orthorhombic TiZn intermetallic (#51) / r2SCAN meta-GGA / elastic modulus c11 225 GPa / elastic modulus c12 64.5 GPa / elastic modulus c13 56.5 GPa / elastic modulus c22 170 GPa / elastic modulus c23 102 GPa / elastic modulus c33 178 GPa
orthorhombic lead bromochloride (#62) / r2SCAN+rVV10 shifted to the HSE06 gap / n∞ 2.31 / electronic part of the relative permittivity (εel) 5.36 / refractive index at 589 nm 2.42 / Δn (long-wavelength limit) 0.037 / Δn at 589 nm 0.043 / constringence 17
monoclinic C2H6O6Zn (#14) / r2SCAN+rVV10 / electron DOS mass mde 6.4 mₑ / effective DOS Nc (T = 300 K) 4e+20 cm^-3 / energy offset of the second conduction band from the first 0.00 eV / mh* 2.3 mₑ / valence-band density-of-states effective mass 3.2 mₑ / effective density of states for holes at room temperature 1.4e+20 cm^-3
orthorhombic holmium nickel germanide (HoNiGe3) (#65) / r2SCAN meta-GGA / shear modulus G 67.6 GPa / E-modulus 168 GPa / ν 0.24 / crystal density 8.32 g/cm³ / B 107 GPa / universal anisotropy 0.23
monoclinic CuCr2O7·2H2O (#14) / r2SCAN+U+rVV10 / energy separation between the spin-up and spin-down valence band maxima 0.03 eV / fully spin-polarised energy range at the bottom of the conduction band 0.27 eV
Li4Fe2O5 (Cmmm) / r2SCAN+U / formation energy from the elements -1.95 eV per atom
orthorhombic titanium ruthenium oxide (Ti3RuO8) (#71), 99Ru Mössbauer spectrum / r2SCAN meta-GGA / δ(Ru) relative to metallic Ru -0.27 mm/s / eQV_zz(Ru) 1.35 mm/s / Vzz(Ru) 17.4 ×10²¹ V/m² / ηQ(Ru) 0.31
nchwaningite (Mn2SiO3(OH)2·H2O) / r2SCAN+U+rVV10 / electron band mass 0.44 mₑ
tetragonal barium copper selenide (BaCu4Se4) (#87) / r2SCAN meta-GGA / crystal density 6.02 g/cm³
Li2UNpN4 (I-4m2) / HSE06 hybrid DFT / computed Eg (direct) 2.07 eV
triclinic Ni2CuGe4O12 (#2) / r2SCAN+U / formation energy relative to the convex hull 155 meV per atom / crystal density 5.14 g/cm³
rhombohedral ordered Ta1.5Nb1.5Rh (#155) / r2SCAN meta-GGA / N(EF) including spin-orbit coupling 0.46 per eV per atom / E_coh (SOC) 6.86 eV per atom